* AgIn8 in I4/mmm, tetragonal, (110)-oriented surface, 13.9 Å slab: HSE03 work function φ 4.11 eV
* Y3PtPd2Sn3 in P-62m, hexagonal, (10-10)-oriented surface, 19.3 Å slab: HSE06 theoretical bandgap energy 0.00 eV